NaTaO3 (R-3c) was studied in DD-r²SCANH with spin-orbit coupling, where its smallest vertical gap relative to the band gap Eg, both from DD-r2SCANH equals 0.02 eV.